DFT results

We ran PBEsol on a single Si atom adsorbed on clean InAs(110) (remark: not checked against measurements; the adatom is metastable, as it's lower once it enters or rearranges the surface) and found that its energy change on adsorbing an isolated atom on the surface (negative if bound) is -3.242 eV. When InAlP2:Mg (P-4m2, 12.5% of In sites, [Mg] = 1.4×10²¹ cm⁻³) (ordered alloy, periodic array of neutral dopants, at the undoped r2SCAN lattice, no spin-orbit coupling) is calculated with LAK on r2SCAN geometries (remark: not checked against measurements), the number of delocalised holes introduced per dopant is 1. We ran HISS on V_Si near the Al2O3/4H-SiC(0001) interface (0.8 Å into the 4H-SiC from interface 1, the Si face, (0001), of 4H-SiC against Al2O3, at a site bonded to 3 C + 1 O) (remark: one site in one model; a metastable level in HSE06; the defect moves or rebonds away from this site; the same calculation in HSE06 missed its lab check) and found that its thermodynamic transition level ε(+2/+1) relative to the 4H-SiC valence band maximum is 2.21 eV. When CH3CHI on Cl-precovered Mo(110) (8.9 Cl/nm²) (1.12 nm² cell) is calculated with rev-vdW-DF2 (remark: the layer rearranges into a higher form than its reference, and a lower one may exist), the Bader charge on the adsorbate (net) is -0.41 e, the work-function difference between the surface with and without the adsorbate is 0.13 eV and the highest harmonic wavenumber of the adsorbate is 3039 1/cm. When an ordered monolayer of the aminosilane C14H16F17NSi (O-H* + R-SiMe2(NMe2) → O-SiMe2R* + HNMe2, R = 1H,1H,2H,2H-perfluorodecyl) on hydroxylated monoclinic HfO2(-111), with 2.3 terminal OH and 2.3 bridging OH per nm² (2.29 molecules per nm², 1 per cell) is calculated with rev-vdW-DF2, the number of gauche defects in the chains is 0 per cell, the average number of bonds formed with the substrate is 1 per molecule and the Si–O adsorption bond length (Si of the molecule, O of the surface) is 1.66 angstrom. When an In atom (bonded to 6 O; 2.65 Å from the defect) at interstitial H (charge -1; as a hydroxyl; nearest metals Ga at 2.2 Å, Ga at 2.3 Å, In at 2.7 Å, Ga at 3.3 Å and Ga at 3.6 Å) in amorphous InGaO_x (In/Ga = 1/5) is calculated with r2SCAN (remark: such values missed their lab check, which had only other elements; a learned potential made the glass; the structure isn't a minimum in HSE06; it may ionize in a larger cell; metals trap two of the electrons, and in HSE06 such forms are almost never as stable as charge +1), the ¹¹⁵In C_Q is 271 MHz and the EFG asymmetry parameter η is 0.52. When the reaction Si2Cl6* → SiCl2SiCl3* + Cl* on Si-terminated NbSi2(10-12) precovered with 13.7 F per nm² (1.53 nm² cell) is calculated with r2SCAN+rVV10//rev-vdW-DF2 (remark: the same calculation in rev-vdW-DF2 missed its lab check on clean surfaces' barriers; the surface itself rearranges; may include a further rebuilding of the surface; it binds differently on the clean surface), the change in transition-state energy from the clean surface, with both energies relative to the gas is 1.80 eV. We ran LAK on r2SCAN geometries on an O atom (bonded to 2 In and 1 Ga at 1.83 to 2.19 Å) in amorphous multicomponent oxide with In, Ga and Zn cations in a mole ratio of 10:1:1 (defect-free, quenched sample 7) (remark: such values missed their lab check; a learned potential made the glass) and found that its C_Q(¹⁷O) is 4.81 MHz. When an O atom (bonded to 1 In, 1 Ga and 1 Zn at 1.86 to 2.07 Å) in amorphous multicomponent oxide with In, Ga and Zn cations in a mole ratio of 1:1:2 (defect-free, quenched sample 7) is calculated with LAK on r2SCAN geometries (remark: such values missed their lab check; a learned potential made the glass), the C_Q(¹⁷O) is 3.01 MHz. We ran RPBE on rescaled r2SCAN geometries on an added nitrogen atom in amorphous Ta50C25N25 (mean over cells, without zero-point energy) (remark: not checked against measurements; a cell of the glass isn't fully settled; the settled glass's own saddles weren't calculated, which makes the barrier unsure; leaves out a cell with no converged saddle; exchange with the host's own atoms wasn't searched, and may be easier; for H in metallic glasses such barriers are mostly above the measured ones; a learned potential made the glass) and found that its E_a for permeation from N2(g) per atom is 1.73 eV. When the third intermediate in the aqueous cleavage of the Si-N bond of SiF3-NHSi(CH3)3 (a cluster model of SiCN) by water (helped by H3PO4) (3 further explicit waters, etchant at 1 mol/L, associative path; at this point: adduct) is calculated with ωB97M-V/SMD//B3LYP-D4, the Si-N Wiberg bond order (bond to the leaving group) is 0.48, the IAO-derived charge of the silicon center is 1.93 e and the partial charge on the leaving nitrogen from intrinsic atomic orbital analysis is -0.92 e. We ran RPBE on r2SCAN geometries on solute Bi atoms in hexagonal tantalum disilicide (TaSi2) in P6_222 (rich limits set by the pure elements or spontaneous vacancies, ignoring other compounds) (remark: the same calculation in r2SCAN missed its lab check) and found that its equilibrium activation energy for diffusion by the Si vacancy mechanism, relative to its most stable site (Ta-rich limit) is 1.61 eV and its equilibrium activation energy for diffusion by the Si vacancy mechanism, relative to its most stable site (Si-rich limit) is 2.28 eV. When an O vacancy near the interface of ZrO2/SiO2 on the Si(001) substrate (1.8 Å into the amorphous ZrO2 from interface 3, the second interface of SiO2 with ZrO2, at a site bonded to 3 Zr) is calculated with r2SCAN (remark: one site in one model; a lower structure may be missing; the same calculation in HSE06 missed its lab check), the U_eff = E(q+1) + E(q−1) − 2E(q) at q = +1 is 0.32 eV. We ran r2SCAN+rVV10 on an F atom (in F6W; bonded to W, and to 2 Zn of the surface) of reacted WF6 (split into F5W (on O and Zn) and F (on Zn)) on wurtzite ZnO(10-10) face after fluorination to 11.9 F atoms per nm² (coverage 0.75 per nm²) (remark: the surface is metastable, as it has a lower form; other products may be lower) and found that its length of the F–W bond is 2.45 angstrom, its F–Zn bond length to the surface is 1.97 angstrom and its Δz above the uppermost heavy atom of the adsorbate-free surface is -1.9 angstrom. We ran transition-state theory on rev-vdW-DF2//r2SCAN+rVV10 on the etch step (*O)SiF3 + *Si-F → *O-*Si + SiF4(g) (SiF4 leaving, with a neighbour's F; once the site has reacted with 2 HF) on amorphous SiO2 with 4.1 F per nm² (at the Si that starts bonded to F at 1.56, F at 1.57, F at 1.57 and O at 1.60 Å, whose 1.60 Å bond breaks, 1.45 nm² cell) (remark: r2SCAN+rVV10 missed its lab check on barriers; one patch of a glass that a learned potential made; one site of one small amorphous model; the surface is metastable, as it has a lower form) and found that its base-10 logarithm of the rate constant k (s⁻¹) for crossing the activation barrier at 25 °C is -41.1, its base-10 logarithm of the rate constant k (s⁻¹) for crossing the activation barrier at 250 °C is -18.6 and its base-10 logarithm of the rate constant k (s⁻¹) for crossing the activation barrier at 600 °C is -6.7. We ran DD-PBE0 on hydrogen interstitial (H_i) in a-In-Sn-Zn-O with In:Sn:Zn = 4:1:1 (remark: a learned potential made the glass; not checked against measurements; in r2SCAN it would probably ionise first at some sites; a larger cell would probably lower r2SCAN's barrier at some sites) and found that its standard deviation of the minimum single-jump activation energy across sites (H hopping among metals, charge -1) is 0.30 eV.